NiSbO2 in C2221
functional: v2-sregTM
DOS within ~0.2 eV of EF: 0.128 states/eV per atom
spin polarisation of the electronic states near the Fermi level: -73.12 %
largest atomic spin magnetic moment: 0.968 μ_B

PbCaTeBr2 in P2/m
functional: DFT-LDA
harmonic average of the effective mass of holes over crystal directions: 0.750 m_e

Pd5YSb in P4/mmm
functional: hybrid DFT (HSE06)
DOS within ~0.2 eV of EF: 0.216 states/eV per atom
Voigt–Reuss–Hill shear modulus: 47.41 GPa
Young's modulus (Voigt–Reuss–Hill average): 127.1 GPa
elastic stiffness constant C11: 179.4 GPa
elastic stiffness constant C12: 102.8 GPa
elastic stiffness constant C13: 112.2 GPa

Ca2RbCsSb2 in P4mm
functional: BLYP
computed direct gap Eg,dir: 1.536 eV

NbRb2SeCl5 in I4mm
functional: DFT (r2SCAN)
harmonic average of the effective mass of holes over crystal directions: 1.357 m_e

Be2Li3NaS4 in Cm, at a pressure of 2 GPa
functional: DSH
computed direct gap Eg,dir: 6.029 eV

B2AsP in P3m1, 4/4 SL
functional: DFT (r2SCAN)
density ρ: 4.180 g/cm^3
mean nearest-neighbor separation: 2.002 Å
lattice parameter a: 3.280 Å
unit-cell parameter c: 21.75 Å
average distance between P and its 4 nearest neighbours: 1.997 Å
average distance between As and its 4 nearest neighbours: 2.041 Å

Fe2V in I4/mmm
functional: DFT (r2SCAN)
remark: doubtful
ΔEf: -0.13 eV atom⁻¹